With GGA-PBEsol, we obtain for AlNb$_3$C$_2$ (#194) a N(E) within ~0.4 eV of E$_F$ of 0.289 states/eV per atom.

With SevenNet-0 (machine-learned potential), we obtain for zinc blende magnesium selenide (#216) (on the lattice of AgSe) an arithmetic mean of the Voigt and Reuss shear moduli of 18.75 GPa, an isotropic Young's modulus in the Voigt–Reuss–Hill (VRH) scheme of 49.91 GPa, an elastic tensor component C$_{11}$ of 63.80 GPa, an elastic tensor component C$_{12}$ of 41.70 GPa, an elastic tensor component C$_{44}$ of 26.73 GPa and a Poisson's ratio from the Hill-averaged bulk and shear moduli of 0.331.

Calculations on ordered Sn$_{0.125}$Si$_{0.875}$ (#146) (at 3 GPa) with GFN1-xTB (tight binding) (remark: without LO-TO splitting) yield a maximum zone-center phonon frequency (no LO-TO splitting) of 486 cm⁻¹.

With rVV10, we obtain for Pt$_2$Co$_3$Mn$_3$ (#99) (-2% biaxial strain in the (001) plane) (remark: not the ground state) a magnetic moment of 1.75 Bohr magnetons per atom.

Calculations on V$_2$CuLi$_3$O$_6$ (#12) with PBE+U yield an atomic volume of 9.5 Å³ per atom.

Calculations on ordered Hf$_{0.25}$Ti$_{0.75}$Si (#6) (+2.25% shear strain between [100] and [010]) with DFT-LDA yield a N(E) within ~0.4 eV of E$_F$ of 0.372 states/eV per atom, a strain energy E$_s$ of 3.869 meV per atom and a stress in shear of 3.721 GPa.

With GGA-PBE, we obtain for Fe$_3$Nb (#225) a N(E) within ~0.2 eV of E$_F$ of 0.541 states/eV per atom, a mean Fermi speed of 3.314 10⁵ m/s, a spin polarization near the Fermi level of 9.23 % and a maximum local spin moment of 2.562 μB.

Calculations on SnCr$_2$V (#225) with WC (remark: doubtful: it includes the strain energy of another functional's geometry) yield an enthalpy of formation of 0.09 eV atom⁻¹.